monoclinic Ga4S2SeTe (space group Pm, monoclinic) | HSE06+D3 | mean spacing of neighbouring layers: 8.290 angstrom
orthorhombic B2CoFe2Pt (space group Fmm2, orthorhombic), (110) face, thickness t = 5.5 Å | r2SCAN | net magnetic moment μ: 1.13 μB per atom
triclinic Au3Ge2 (space group P-1, triclinic), (110) face, thickness t = 8.9 Å | r2SCAN-L (remark: doubtful: it includes the strain energy of another functional's geometry) | surface energy σ: 0.48 J/m^2
orthorhombic La6LuO2Y (space group Pmma, orthorhombic) | r2SCAN+D3(BJ) | electronic density of states near the Fermi level (within about 0.4 eV): 0.879 states/eV per atom
LaYCu2O2Te2 (space group P4mm), As substituting for Te (site 1 of 2), 1 in 8 | r2SCAN+D3(BJ) | substitution energy E_sub: 0.55 eV
SrCuCrS3 (space group P21/m), neutral Cu interstitial, 24-atom cell, from the pure elements | PBEsol | energy of formation: 1.49 eV
orthorhombic Al2Ni5Zn (space group Cmmm, orthorhombic), neutral vacancy on the zinc sublattice (V_{Zn}), simulation box of 32 atoms | r2SCAN-L | electronic density of states near the Fermi level (within about 0.4 eV): 0.631 states/eV per atom
trigonal BaS3Y2 (space group P-3m1, trigonal), (10-10) face, thickness t = 6.9 Å | r2SCAN | surface energy σ: 1.25 J/m^2
monoclinic Sn5SrTe6 (space group C2/m, monoclinic) | SG4 | calculated VBM–CBM gap: 0.35 eV
tetragonal BaBiF2Sr (space group I4mm, tetragonal), neutral native fluorine interstitial (F_{i}), 25-atom supercell, elemental reference states | BEEF-vdW (remark: doubtful: it includes the strain energy of another functional's geometry) | energy of formation: -4.07 eV
trigonal FeKMo2O8 (space group P-3m1, trigonal), (10-10) face, thickness t = 4.9 Å | vdW-DF2 (remark: doubtful) | IP: 5.31 eV
cubic Al16Rh7Ti6 (space group Fm-3m, cubic), zirconium dopant on a titanium site (Zr_{Ti}), sublattice concentration 1/6 | rSCAN (remark: doubtful: it includes the strain energy of another functional's geometry) | substitution energy E_sub: -0.46 eV
Y3IrAg2 (space group P-3m1), (10-10) surface, 17.1 Å film | PBEsol | electronic density of states near the Fermi level (within about 0.2 eV): 0.724 states/eV per atom
tetragonal CuF5Rb2 (space group P4/mmm, tetragonal) | EV93 | max. atomic spin moment ms: 0.966 μ_B
tetragonal SiTaZr (space group P4/nmm, tetragonal), neutral vacancy on the zirconium sublattice (V_{Zr}), simulation box of 24 atoms | optPBE-vdW | electronic density of states near the Fermi level (within about 0.4 eV): 0.607 states/eV per atom
tetragonal CaGeNi (space group P4/nmm, tetragonal), (100) face, thickness t = 6.2 Å | HSE06 (remark: doubtful: it includes the strain energy of another functional's geometry) | surface energy σ: 0.88 J/m^2
orthorhombic HgSSe2Zn2 (space group Imm2, orthorhombic), (010) face, thickness t = 4.0 Å | HISS | IP: 6.21 eV
CuO2Sc, (11-20)-oriented slab, t ≈ 10 Å, outermost Sc atoms replaced with In | HSEsol | calculated direct band gap: 2.099 eV
orthorhombic Hg2MgS3 (space group Imm2, orthorhombic) | PBEsol | V/N: 24.4 Å^3/atom
fergusonite yttrium niobate (space group C2/c, monoclinic), lanthanum dopant on an yttrium site (La_{Y}), sublattice concentration 1/8 | RS-DDH | calculated largest gap near EF: 5.797 eV | calculated HOMO-LUMO energy gap ΔEHL: 5.797 eV; vs measured: undoped YNbO4 (C2/c): band gap 4.1 eV
monoclinic FeSeTe (space group P2/m, monoclinic), bromine dopant on a selenium site (Br_{Se}), sublattice concentration 1/8 | PBEsol | electronic density of states near the Fermi level (within about 0.4 eV): 0.482 states/eV per atom
rhombohedral BeHgS2 (space group R3m, rhombohedral), (11-20) face, thickness t = 9.3 Å | MS-PBEl | IP: 5.68 eV
monoclinic PdPtSe2Te2 (space group P21/c, monoclinic), (010) face, thickness t = 13.0 Å | PET-MAD-S 1.6 (machine-learned potential) | surface energy σ: 0.29 J/m^2
orthorhombic HfSr2Te4 (space group Pbam, orthorhombic), (010) face, thickness t = 19.7 Å | N12-SX | IP: 4.52 eV
TiVMo2O6 (space group R3), Nb substituting for Ti, 1 in 4 | r2SCAN (remark: doubtful: the cells may differ in a second way, such as a distortion that only some of them made, so their differences needn't come from the stated change) | electronic density of states near the Fermi level (within about 0.4 eV): 0.186 states/eV per atom | spin polarization near the Fermi level: -1.11 %
monoclinic Au6PdTi (space group C2/m, monoclinic), zinc dopant on a palladium site (Zn_{Pd}), sublattice concentration 1/4 | r2SCAN | substitution energy E_sub: -0.14 eV
CaCu4Zn2, (101)-oriented slab, thickness t ≈ 8 Å (ordered-cell indices), Au substitution at the outermost Cu sites | r2SCAN (remark: doubtful) | electronic density of states near the Fermi level (within about 0.2 eV): 0.308 states/eV per atom
trigonal AlInNSb (space group P3m1, trigonal), (11-20) face, thickness t = 3.9 Å | HSE06 | calculated direct band gap: 2.346 eV
Cu2Al3 (space group P-3m1), Zr substituting for Cu, 1 in 18 | AM05 (remark: doubtful: it includes the strain energy of another functional's geometry) | substitution energy E_sub: 1.60 eV
Ge2H3Si10, atomically thin sheet, H → F in the outermost H layer | HSE06 | calculated VBM–CBM gap: 1.14 eV
orthorhombic Ag2Al4Cu (space group Imm2, orthorhombic) | EAM (force field) | minimum optical phonon frequency ω_min at the Γ point (imaginary modes negative): 48.86 cm⁻¹
orthorhombic ordered Sc0.6Ga0.4N (space group Immm, orthorhombic), (010) face, thickness t = 8.9 Å | r2SCAN | CBM depth below vacuum: 2.93 eV